Computed values

We ran PET-MAD-S 1.6 (machine-learned potential) on Ba₄N₄ClF [#5] and found that its compression modulus is 36 GPa.